Computed values

Formula  Symmetry  System  Functional  Remark  Result
C  No. 227  substitutional nickel impurity, charge -1, spin 3/2, about Td symmetry, nucleus: C with 4 C at 1.50 to 1.55 Å, 2.56 Å from the atom with the most spin, mean of 12 alike  DD-PBE0 on HSE06 geometries  -  isotropic ¹³C hyperfine coupling a -1.21 MHz; axial ¹³C hyperfine coupling b (A∥ = a + 2b) 0.86 MHz; net spin on the atom (in its Voronoi cell) 0.011 electrons
the aqueous equilibrium [Cu(C6H5N3)(H2O)5]²⁺ + C6H5N3 ⇌ [Cu(C6H5N3)2(H2O)4]²⁺ + H2O  -  ligand, in any protonation state: benzotriazole  r2SCAN-D4/SMD//B3LYP-D4 with 12 explicit outer waters  the same calculation in ωB97M-V/SMD missed its lab check; the method's mean absolute error on like measurements is 2.9 log units  log10 of the binding constant at 25 °C 3.8
amorphous In-Zn-O with In:Zn = 2:1  -  O atom (neighbours Zn at 1.99 Å (which has 4 O), In at 2.09 Å (5 O), In at 2.14 Å (5 O), In at 2.21 Å (6 O)), defect-free, quenched sample 6  r2SCAN ΔSCF  not checked against measurements; a learned potential made the glass  core-level O 1s binding-energy shift (relative to its element's mean in the defect-free film) 0.07 eV
the reaction Si3H8* → SiH3SiHSiH3* + H* on Si-terminated NiSi2(111) precovered with 15.6 Ni per nm²  -  1.15 nm² cell  harmonic transition-state theory on optB88-vdW//rev-vdW-DF2  the same calculation in rev-vdW-DF2 missed its lab check on clean surfaces' barriers; an adsorbate has partly split; it may split as it lands; the barrier may be far too high, as the path may not begin at the reactant's lowest pose  log10 of the forward rate constant in s⁻¹ (200 °C) 5.7; log10 of the forward rate constant in s⁻¹ (300 °C) 7.0; log10 of the forward rate constant in s⁻¹ (400 °C) 7.9
diffusion of the interstitial B along the Σ5 (310)[001] symmetric tilt grain boundary in CsCl-type RhAl  -  -  PBEsol  not checked against measurements  segregation energy from the same defect in bulk RhAl (negative if bound) -4.56 eV
LiF surface with (100) orientation  -  ligand transfer F* + SiHCl(CH3)2 → H* + SiFCl(CH3)2, which hands H to a top Li atom (originally bonded to 5 F), 1.18 nm² cell  ωB97M-V//r2SCAN+rVV10  r2SCAN+rVV10 missed its lab check on barriers; a lower path may exist; a surface atom is also pulled from its site; the product has a lower form; the saddle may be that of another motion  overall barrier (largest rise from any state to a later one, desorption included) 3.45 eV
the reaction MoOF4(g) + 5/3 CH3CH(CH3)OH(g) → Mo(s) + 3/2 CH3C(CH3)O(g) + 1/2 CO2(g) + 1/6 H2O(g) + 4 HF(g)  -  -  optB88-vdW//rev-vdW-DF2  this method missed its lab check, putting depositions too far uphill  electronic reaction energy 3.27 eV; reaction free energy with each gas at 1 bar (200 °C) 0.64 eV; reaction free energy with each gas at 1 bar (300 °C) 0.14 eV; reaction free energy with each gas at 1 bar (400 °C) -0.36 eV
β-phase Si₃N₄(0001) at coverages of 6.0 NH₂ nm⁻² and 6.0 NH nm⁻²  -  reaction Ta-N-H* + TaCl5 → Ta-N-TaCl4* + HCl (next cycle's ligand exchange; following N-H* + TaCl5 → N-TaCl4* + HCl and then N-TaCl4* + NH3 → N-TaCl3(NH2)* + HCl and then N-TaCl3(NH2)* + NH3 → N-TaCl2(NH2)2* + HCl and then N-TaCl2(NH2)2* + NH3 → N-TaCl(NH2)3* + HCl and then N-TaCl(NH2)3* + NH3 → N-Ta(NH2)4* + HCl; the grafted Ta is bonded to one NH of the surface), 1.50 nm² cell  transition-state theory on HSE06-D3(BJ)//r2SCAN+rVV10  r2SCAN+rVV10 missed its lab check on barriers; a lower path may exist; the products lie above the transition state; the saddle may be that of another motion  log10 of the rate constant of crossing the barrier in s⁻¹ (from the adsorbed state, 100 °C) 6.4; log10 of the rate constant of crossing the barrier in s⁻¹ (from the adsorbed state, 200 °C) 7.9; log10 of the rate constant of crossing the barrier in s⁻¹ (from the adsorbed state, 300 °C) 8.9; log10 of the rate constant of crossing the barrier in s⁻¹ (from the adsorbed state, 400 °C) 9.6
clean (111) surface of platinum  -  Cl atom (in AlCl2; bonded to Al) of the adsorbed product of the step AlCl3 → AlCl2* + Cl*, coverage 0.94 per nm²  RPBE ΔSCF on r2SCAN+rVV10 geometries  not checked against measurements; the program warned about the relaxation's electronic state; the product may have lower forms  core-level Cl 2p3/2 binding-energy shift (relative to Cl bonded to Al in gaseous AlCl3, after adding the adsorbate-free surface's work function) -2.54 eV
amorphous Ga-Zn-O with Ga:Zn = 2:1  -  Zn atom (bonded to 4 O; 3.74 Å from the defect) at interstitial H (charge +1; as a hydroxyl; nearest metals Ga at 2.4 Å, Zn at 2.5 Å, Ga at 2.6 Å, Ga at 3.0 Å and Ga at 3.1 Å)  LAK on r2SCAN geometries  such values missed their lab check; a learned potential made the glass; the sign means little, as η is near 1  quadrupole coupling C_Q of ⁶⁷Zn 10.7 MHz
a single Sb adatom on monolayer MoSe2  -  -  rev-vdW-DF2  the same calculation in r2SCAN+rVV10 missed its lab check on barriers; a closer site of lower spin may have been missed  hopping diffusion barrier in the easiest direction 0.035 eV
second transition state in the aqueous cleavage of the Si-Si bond of SiH2(NH2)-SiH3 (a cluster model of silicon-rich nitride) by HF2⁻  -  3 further explicit waters, etchant at 1 mol/L, associative path; at this point: Si-F forms  B3LYP-D4/C-PCM  -  Si-Si distance (bond to the leaving group) 2.367 Å; magnitude of the imaginary frequency 129 cm-1; Si-F distance (forming bond) 2.179 Å; angle between the forming bond and the bond to the leaving group 77 degrees
the gas-phase dissociation WCl5(OSiMe3)⁺ → WCl4(OSiMe3)⁺ + Cl  -  -  ωB97M-V//ωB97X-D3(BJ)  not checked against measurements; the ion is at best metastable  dissociation energy at 0 K 0.56 eV
amorphous Ga-Zn-O with Ga:Zn = 1:2  -  O atom (bonded to 1 Ga and 3 Zn; 3.39 Å from the defect) at interstitial H (charge -1; as a hydroxyl; nearest metals Zn at 2.4 Å, Zn at 2.5 Å, Zn at 2.6 Å, Zn at 2.6 Å and Ga at 3.2 Å)  r2SCAN  such values missed their lab check; a learned potential made the glass; metals trap two of the electrons, and in HSE06 such forms are almost never as stable as charge +1; includes a lasting rearrangement of the glass; the sign means little, as η is near 1  quadrupole coupling C_Q of ¹⁷O -1.89 MHz; field-gradient asymmetry η 0.90
monoclinic HfO₂  No. 14  gold atom occupying a hafnium lattice site, charge -3, Au relaxed off the site, like an interstitial beside a vacancy  PBEsol  -  on-site force constant of Au (softest direction) 4.5 eV/Å²; on-site force constant of Au (intermediate direction) 7.5 eV/Å²; on-site force constant of Au (stiffest direction) 33.7 eV/Å²
TiN(001)–amorphous Al₂O₃–TiN(001) junction with O added at an areal density of 5.2 nm⁻²  -  Ti atom (bonded to 6 N at 1.77 to 2.41 Å; bonded to the added N; in the electrode's outer plane) at N on O's site (1.9 Å into the amorphous Al2O3 from the electrode's outer plane) in a stack  r2SCAN  one small model of the interface; the stack has a lower, rebuilt form  Bader charge of Ti (ground state) 1.97 e
ordered Mg₀.₅Zn₀.₅Se  No. 115  bromine atom occupying a selenium lattice site, an ordered alloy  r2SCAN+rVV10 with HSE06 band edges + a hydrogenic model with r2SCAN's band mass  the host's gap may be too narrow; this method missed its lab check  transition level above valence band (+1/0) 2.90 eV; transition level below conduction band (+1/0) 0.04 eV
wurtzite AlN  P63mc  Hf on Al's site next to Li on Al's site, charge 0, spin 1/2, about C1 symmetry, nucleus: N with 3 Al at 1.89 to 1.91 Å and 1 Li at 2.26 Å, with the most spin  HSE06  -  net p spin on the atom (in its PAW sphere) 0.505 electrons
Si diffusion along the Σ = 9 (114)[11̄0] symmetric tilt boundary in body-centered cubic W  -  -  r2SCAN  this method missed its lab check  segregation energy from its most stable site in bulk W (negative if bound) -1.72 eV
Si2N2O  Cmc21  Ge on Si's site, net spin 0 μB at charge 0 and 1 μB at charge -1  r2SCAN  one charge is never the lowest (negative U)  mass-weighted displacement ΔQ between the charge states (0/-1) 3.82 amu^½ Å; largest displacement of an atom between the charge states (0/-1) 0.58 Å
ordered In₀.₂₅Al₀.₇₅P  No. 215  zirconium atom occupying an aluminum lattice site, an ordered alloy, with the pure elements as reservoirs  HSE06  a hybrid suits this metal reservoir poorly; not checked against measurements  formation energy with Fermi level in mid gap 0.57 eV; most stable charge with Fermi level in mid gap 1 e; formation energy with Fermi level at valence band top (charge +1) -0.63 eV; formation energy with Fermi level at valence band top (charge 0) 0.99 eV
α-Al₂O₃ (0001) (hydroxylated, bridging OH: 15.3 nm⁻²)  -  C atom (in a molecule with no bond to the surface; bonded to N and 3 C; one of 2 alike) of intact adsorbed SiH2(NHtBu)2, coverage 0.73 per nm²  r2SCAN ΔSCF on r2SCAN+rVV10 geometries  not checked against measurements  core-level C 1s binding-energy shift (relative to C bonded to N and 3 C in gaseous SiH2(NHtBu)2) -0.77 eV; initial-state part of the C 1s shift (relative to C bonded to N and 3 C in gaseous SiH2(NHtBu)2) -0.03 eV; final-state (screening) part of the C 1s shift (relative to C bonded to N and 3 C in gaseous SiH2(NHtBu)2) -0.74 eV
monoclinic ZrO₂  No. 14  pair made of interstitial fluorine and a hafnium atom occupying a zirconium lattice site, charge -1  r2SCAN  -  Bader charge of O (one atom 3.2 Å from the defect's centre) -1.36 e; Bader charge of O (one atom 3.3 Å from the defect's centre) -1.28 e; Bader charge of O (one atom 3.5 Å from the defect's centre, the lower in value of 2 sorts there) -1.36 e; Bader charge of O (one atom 3.5 Å from the defect's centre, the higher in value of 2 sorts there) -1.27 e; Bader charge of O (one atom 3.9 Å from the defect's centre) -1.36 e; Bader charge of Zr (one atom 4.0 Å from the defect's centre) 2.67 e
Ga substituted at the Ir position in non-crystalline Ir₄₅Ta₅₅  -  mean over sites  RPBE on r2SCAN geometries  the same calculation in r2SCAN missed its lab check; a learned potential made the glass; only 2 sites gave a value; sites were chosen for an easy hop of the host's atom  activation energy of the vacancy hop relative to Ir's own (barrier difference less binding) -0.20 eV
wurtzite Al₀.₆₇Sc₀.₃₃N(0001) film sandwiched between two Al(111) electrodes under short-circuit boundary conditions  -  8 cation planes thick, ordered alloy with zigzag chains of the rarer cation, fcc Al strained to fit the film, abrupt single-domain model, polarized from bottom to top, with one N moved from the film's outermost layer into the electrode at the top interface, one per 55 Å², neutral cell, planes counted from the interface that the polarization points away from  r2SCAN+rVV10  not checked against measurements; an electrode reconstructed  density of states at the Fermi level in cation plane 7 0.013 per eV per cation; density of states at the Fermi level in cation plane 8 0.087 per eV per cation
Si₃₀B₈O₇₂ glass (a borosilicate with cation ratio B:Si = 4:15)  -  one H2O molecule, at one cell's bottleneck, in a ring of 6 Si, 2 B and 8 O atoms, centred 2.18 Å from the nearest atom of the undisturbed glass, closest contact H to O 1.62 Å  PBE0-D3(BJ) on r2SCAN+rVV10 geometries  not checked against measurements; the glass is a bond-switching model  barrier to permeation (highest point of the easiest path through the glass, relative to the free gas) 0.45 eV; barrier to diffusion (highest point of the easiest path through the glass, relative to the lowest site) 0.97 eV
amorphous In-Ga-O with In:Ga = 1:5  -  O atom (bonded to 1 In and 2 Ga; 3.19 Å from the defect) at interstitial H (charge -1; as H on metal; nearest metals Ga at 1.5 Å, In at 2.5 Å, Ga at 2.8 Å, Ga at 2.9 Å and Ga at 3.2 Å)  r2SCAN  not checked against measurements; a learned potential made the glass; usually not the lowest form at this charge; without the cell's charged background, about 0.2 eV higher per unit of positive charge; with the core hole its sign may differ  initial-state O 1s binding-energy shift (relative to its element's mean in the defect-free film) -0.17 eV; initial-state O 1s binding-energy shift (relative to the same atom without the defect) 0.06 eV
Ge substituting for Al at the (112)[1-10] symmetric tilt grain boundary in θ-CuAl2  -  one solute atom per 0.83 nm²  RPBE  not checked against measurements  segregation energy from a substitutional site in bulk CuAl2 (negative if bound) (most stable site) 0.03 eV
α-cristobalite SiO₂(101) surface with 4.9 single silanol groups per nm²  -  C atom (in CH3O3Zn; bonded to 3 H and O) of the adsorbed product of the step O-ZnMe* + O3 → O-Zn(OOOMe)* (earlier: ZnMe2 binds at O-H and loses Me as CH4), coverage 0.61 per nm²  r2SCAN on r2SCAN+rVV10 geometries  the product may have lower forms  Bader charge of C (ground state) 0.45 e; Bader charge of C (with the core hole, counting its charge) -0.63 e; adsorbate's gain of Bader electrons with the core hole (which overstates the charge transfer) 0.10
a-In–Ga–Zn–O with cation ratio In:Ga:Zn = 1:3:6  -  Zn atom (bonded to 4 O; 3.93 Å from the defect) at interstitial H (charge -1; as a hydroxyl; nearest metals Zn at 2.6 Å, Zn at 2.7 Å, Zn at 2.9 Å, Ga at 3.0 Å and In at 3.2 Å)  HSE06 on r2SCAN geometries  such values missed their lab check; a learned potential made the glass; it may ionize in a larger cell; metals trap two of the electrons, and in HSE06 such forms are almost never as stable as charge +1  quadrupole coupling C_Q of ⁶⁷Zn 29.9 MHz
α-AlF3(01-12) at its sixfold site  -  top Al atom (originally bonded to 6 F) carrying 1 I (the surface has 1 F fewer), 1.92 nm² cell  r2SCAN+rVV10  -  Bader charge of the Al atom 2.60 e; outward displacement of the Al atom -0.02 Å; length of the Al atom's shortest bond to the surface 1.83 Å; number of the Al atom's remaining bonds to the surface 5
unsaturated bond on a Si atom bonded to three C atoms, close to the interface of SiO₂ on 4H-SiC(112̄0)  -  0.8 Å into the 4H-SiC from interface 1, total charge +1, reaction: Si-H + H in a bond of the channel → bare Si + H2  r2SCAN + harmonic transition-state theory  one path at one site in one model; the bonds that change differ from those named; the H2 is bound to the site; may include a change elsewhere in the stack; only H's modes are counted; no tunnelling; the same calculation in HSE06 missed its lab check  kinetic isotope effect on the forward rate, hydrogen over deuterium (at 125 °C) 3.7; kinetic isotope effect on the forward rate, hydrogen over deuterium (at 400 °C) 2.3; kinetic isotope effect on the reverse rate, hydrogen over deuterium (at 125 °C) 2.2; kinetic isotope effect on the reverse rate, hydrogen over deuterium (at 400 °C) 2.0